Simulation summary

r2SCAN+rVV10 predicts that Fe adatom on free-standing 1H-WS2 monolayer with a W monovacancy (where it lands) has a Bader charge of Fe of 1.04 e, a Hirshfeld moment of Fe of 3.07 μB, a net spin moment of 2 μB, a shortest Fe-S distance of 2.43 Å and a shortest Fe-W distance of 3.19 Å.

r2SCAN-D4/SMD//B3LYP-D4 with 12 explicit outer waters predicts that the loss of H⁺ from [CoF(H2O)5]⁺ to give [CoF(OH)(H2O)4] in water (remark: the same calculation in ωB97M-V/SMD missed its lab check; the method's mean absolute error on like measurements is 2.6 log units) has a pKa at 25 °C of 7.2.

LAK on r2SCAN geometries gives an In atom (neighbours O at 2.03, 2.14 and 2.27 Å; H at 1.94 Å; nearest metal In at 2.99 Å; 1.79 Å from the defect) at an O vacancy holding one H (charge 0; as H on metal; the missing O was bonded to 2 In and 2 Zn; nearest metals In at 1.8 Å, In at 2.2 Å, Zn at 2.3 Å, Zn at 2.5 Å and Ga at 4.0 Å) in InGaZnO4 (amorphous, low density, 5.24 g/cm³) (remark: not checked against measurements; a learned potential made the glass; the isotropic part lacks core polarization; this form is never the stable one in HSE06) an isotropic ¹¹⁵In hyperfine coupling of 877 MHz, a principal ¹¹⁵In hyperfine value (smallest in size) of 841 MHz, a principal ¹¹⁵In hyperfine value (middle in size) of 855 MHz and a principal ¹¹⁵In hyperfine value (largest in size) of 935 MHz.

harmonic transition-state theory on rev-vdW-DF2 predicts that the reaction MoI4* + SiH3* → MoI3* + SiH3I* on Si-terminated hexagonal MoSi2(10-11) (remark: this method missed its lab check on barriers; the surface itself rearranges; close to its periodic image, so may depend on the cell's size; only an estimate, as no saddle converged; further bonds break past the saddle) has a log10 of the forward rate constant in s⁻¹ (200 °C, per site at unit coverages) of -1.3, a log10 of the forward rate constant in s⁻¹ (300 °C, per site at unit coverages) of 1.2, a log10 of the forward rate constant in s⁻¹ (400 °C, per site at unit coverages) of 2.9 and a log10 of the backward rate constant in s⁻¹ (300 °C, per site at unit coverages) of 5.9.

B2GP-PLYP-D3(BJ)//ωB97X-D3(BJ) gives the gas-phase dissociative electron attachment e⁻ + VBr → V⁻ + Br (remark: not checked against measurements; includes a large, rough spin-orbit shift) a thermochemical threshold energy at 0 K of 3.26 eV.

r2SCAN+rVV10 gives the reaction Si-O + NH3 → Si-NH2 + H-O of one molecule with one Si-O bond in amorphous Al2SiO5 network (at one 1.61 Å bond picked as typical, with the attacked Si bonded to 4 O, and the leaving O to 1 Si and 1 Al at an angle of 150° to the bond, with the molecule beside it, before it reacts) (remark: a learned potential made the glass; other bonds change too) a Bader charge of the attacked Si of 3.24 e, a Bader charge of the leaving O of -1.64 e, a Bader charge of the molecule's N of -1.41 e and a Bader charge of the transferred H of 0.46 e.

ωB97M(2)//PBE0-D3(BJ) gives the gas-phase reaction InEt3 + H2S → InEt2(SH) + C2H6 (remark: not checked against measurements; the barrier from the reactants' complex may be much higher) an activation enthalpy at 298 K (one step, from separated reactants) of 31.3 kJ/mol.

a collision-limit estimate on PBE0-D3(BJ) predicts that the gas-phase reaction SnCl2(AsH3) → SnCl2 + AsH3 (remark: not checked against measurements) has a log10 of an upper bound on the high-pressure rate constant in s⁻¹ (200 °C) of 12.2 and a log10 of an upper bound on the high-pressure rate constant in s⁻¹ (300 °C) of 13.0.

r2SCAN+rVV10 gives the reaction Si-Si + H2O → Si-OH + H-Si of one molecule with one Si-Si bond in Si52N56H16 supercell representing Si-rich amorphous SiN:H with 13 at% H (at one 2.34 Å bond picked as typical, with the attacked Si bonded to 3 N and 1 Si, and the leaving Si to 2 N and 2 Si at angles of 98°, 118° and 121° to the bond, with the molecule beside it, before it reacts) (remark: the glass is a bond-switching model) a distance from the attacked Si to the leaving Si of 2.35 Å, a distance from the attacked Si to the molecule's O of 2.83 Å, a distance from the molecule's O to the transferred H of 0.97 Å and a distance from the leaving Si to the transferred H of 2.97 Å.

PBEsol ΔSCF on r2SCAN+rVV10 geometries gives a surface Ti atom (bonded to 7 Si, and to Cl of the adsorbate; 0.1 Å above the adsorbate-free surface's top heavy atom) beside reacted HCl (split into Cl (on Ti) and H (on Si and Ti)) on bare C54-TiSi2(001) (coverage 0.64 per nm²) (remark: its lab check passed, but had no case like this; the thin slab distorts; the surface is metastable, as it has a lower form; includes a rearrangement of the slab; its calibration, in a metal, may not carry over; other products may be lower) a core-level Ti 2p3/2 binding energy (from the Fermi level, calibrated to one measured line) of 453.99 eV.

detailed balance with unit sticking on r2SCAN+rVV10//rev-vdW-DF2 gives CH3C(CH2)OH adsorbed on Al/Co-terminated CoAl(110) (remark: the same calculation in rev-vdW-DF2 missed its lab check on binding energies; the slab's lower magnetic state isn't used) a log10 of the desorption rate constant in s⁻¹ (200 °C) of -1.4, a log10 of the desorption rate constant in s⁻¹ (300 °C) of 2.1 and a log10 of the desorption rate constant in s⁻¹ (400 °C) of 4.5.

r2SCAN+rVV10 gives the reaction HCl(g) → HCl(surface, split or whole) on hydroxylated cubic bixbyite In2O3(111) (initial bridging OH density 3.4 nm⁻²) at an adsorbed HCl coverage of 0.6 nm⁻² (1.78 nm² cell) (remark: not checked against measurements; a rebuilt layer, which a real surface needn't reach) a mean reaction energy (from zero up to this coverage) of -2.17 eV.